Calculated properties

formula, symmetry, system, functional, remark, result, observed
rhombohedral ZnSiAs2, "R3m, #160", -, r2SCAN+rVV10, doubtful: it includes the strain energy of another functional's geometry, formation energy -0.15 eV/atom, ZnSiAs2 (I-42d): formation enthalpy -92.9 kJ/mol
tetragonal Li4OI2, "I4/mmm, #139", in the Li4OBr2 lattice, DD-r2SCANH, -, calculated band gap 6.49 eV, -
CoSnCl5F, P1, at 2 GPa, r²SCAN, -, maximum local spin moment 2.597 Bohr magnetons, -
monoclinic SnSi2, "C2/m, #12", -, HSE06, -, calculated direct band gap 1.198 eV, -
rhombohedral MgZn4Se2Te3, "R3m, #160", -, r2SCAN+SOC, -, hole effective mass mh* harmonically averaged over directions 0.252 m₀, -
tetragonal Zr2CuZn, "P4/mmm, #123", in the Zr2AuZn lattice, PBEsol, -, lowest Γ-point phonon frequency excluding acoustic modes (imaginary reported as negative) 94.13 1/cm, -
tetragonal In4AuSb5, "I-4, #82", in the In4GaSb5 lattice, HSE06, -, mean density of states in a window of roughly ±0.2 eV centred on EF 0.423 states/eV per atom, -
tetragonal HfZrRuZn, "I4/mmm, #139", in the HfNbRuZn lattice, HSE06, -, lowest Γ-point phonon frequency excluding acoustic modes (imaginary reported as negative) 104.5 1/cm, -